We ran r²SCAN on trigonal SrGe$_{2}$ and found that its r2SCAN electron-phonon resistivity at 300 K in the lowest-resistivity direction, including any SOC correction is 44.54 μΩ-cm.
We ran r²SCAN on A15 V$_{3}$As and found that its r2SCAN electron-phonon resistivity at 300 K in the lowest-resistivity direction, including any SOC correction is 75.38 μΩ-cm.